Computed values

| compound | symmetry | case | method | remark | result |
|---|---|---|---|---|---|
| HfO₂ (polar orthorhombic, Pca2_1) with Zr on 50% of cation sites, dopants filling adjacent cation planes in turn, the planes perpendicular to the orthorhombic c axis of the polar phase | - | Hf₁₆Zr₁₆O₆₄ supercell, cell shape and volume relaxed to zero stress | r2SCAN+rVV10 | not checked against measurements | Hill bulk modulus 221 GPa; Hill shear modulus 116 GPa |
| amorphous In-Ga-Zn-O (In:Ga:Zn = 2:1:1) | - | O atom (bonded to 1 In and 2 Ga; 2.78 Å from the defect) at an O vacancy (charge +2; the missing O was bonded to 3 In; nearest metals In at 2.2 Å, In at 2.5 Å, Ga at 2.7 Å, Zn at 2.7 Å and Zn at 2.8 Å) | r²SCAN | such values missed their lab check; a learned potential made the glass; includes a lasting rearrangement of the glass | quadrupole coupling C_Q of ¹⁷O 5.25 MHz; field-gradient asymmetry η 0.87 |
| (001)-cut slab of θ-Al₂O₃ (C2/m) with 3 cationic layers and vacuum on both sides | - | orientation given in the axes of a 11.8 × 2.9 × 5.6 Å cell, both faces clean | one-shot HSE06 on r2SCAN+rVV10 orbitals and geometries | not checked against measurements; the k-mesh can miss a band edge | ionisation energy (face with the higher vacuum level) 7.76 eV; ionisation energy (face with the lower vacuum level) 7.12 eV; electron affinity (face with the higher vacuum level) 3.82 eV; electron affinity (face with the lower vacuum level) 3.18 eV; theoretical band gap (counting any surface states) 3.9 eV |
| BN | F-43m | F on N's site, charge +2, no free-carrier scattering, 1e20 defects/cm³ | HSE06 (partly with r2SCAN force constants) + T-matrix and Boltzmann transport | the same calculation in r2SCAN missed its lab check on dopants that give free carriers | lattice thermal conductivity at 300 K (with only the defect's mass change) 849 W/(m K) |
| the reaction SiCl3* → SiCl2* + Cl* on Si/Ti-terminated C54-TiSi2(131) (axes a < b < c) | - | - | optB88-vdW//rev-vdW-DF2 | the same calculation in rev-vdW-DF2 missed its lab check | activation barrier from the adsorbed reactant 0.04 eV |
| CH₃NC(CH₃)(O)NCH₃* fragmentation step giving CH₃NC(CH₃)O* + CH₃N* on an Ru(0001) slab | - | - | r2SCAN+rVV10//rev-vdW-DF2 | not checked against measurements | reaction energy (each species adsorbed separately) -1.63 eV |
| TiB2 | P6/mmm | O trapped at a vacancy of B, O next to 1 B | r2SCAN+rVV10 on rescaled r2SCAN geometries | not checked against measurements | binding energy of interstitial O to the vacancy (positive if they attract, without zero-point energy) 3.24 eV; binding energy of interstitial O to the vacancy (positive if they attract, with zero-point energy from r2SCAN) 3.28 eV |
| cubic Li3 Tl1 | No. 225 | structure optimized with r2SCAN | r2SCAN + SOC + Boltzmann transport with a constant mean free path | not checked against measurements | transverse orbital magnetoresistance Δρ/ρ (averaged over three axes, with field times mean free path at 100 T nm) 0.27 %; transverse orbital magnetoresistance Δρ/ρ (averaged over three axes, with field times mean free path at 1000 T nm) 16 %; longitudinal orbital magnetoresistance Δρ/ρ (averaged over three axes, with field times mean free path at 100 T nm) 0.16 %; longitudinal orbital magnetoresistance Δρ/ρ (averaged over three axes, with field times mean free path at 1000 T nm) 9.7 % |
| amorphous SiO2 with 4.1 F per nm² | - | band of the Si-F stretch of F bonded to Si (mixed with the motion of the slab's own bonds; 4 modes per cell), 1.5 nm² cell | r2SCAN+rVV10 | such values missed their lab check in r2SCAN+rVV10; one small patch, and a learned potential made the glass | harmonic wavenumber of the band's lowest mode 952 cm-1; harmonic wavenumber of the band's highest mode 986 cm-1; harmonic wavenumber (as seen by a field normal to the surface) 973 cm-1; harmonic wavenumber (as seen by a field parallel to the surface) 957 cm-1 |
| Sb-doped 3C-SiC (F-43m) with 3.12% of the Si sites substituted (1.5×10²¹ cm⁻³) | - | neutral dopants arranged periodically, fixed undoped r2SCAN cell, without spin-orbit interaction | r²SCAN | not checked against measurements | Fermi level above the conduction band edge 0.635 eV |
| cubic Li3 Pd1 | No. 225 | structure optimized with r2SCAN | PBEsol + Boltzmann transport with a constant mean free path | the same calculation in r2SCAN missed its lab check | ordinary weak-field Hall coefficient at 295 K (negative if electron-like) 2.63 ×10⁻¹⁰ m³/C |
| H loss from SiH₃OC(CH₃)(CHC(CH₃)(O))* to form SiH₂OC(CH₃)(CHC(CH₃)(O))* + H* on PtSi(011) (Si-terminated, axis convention b < a < c) | - | - | harmonic transition-state theory on rev-vdW-DF2 | this method missed its lab check on barriers | log10 of the backward rate constant in s⁻¹ (300 °C, per site at unit coverages) 1.7; log10 of the reaction probability per collision from the gas (300 °C) 0.0 |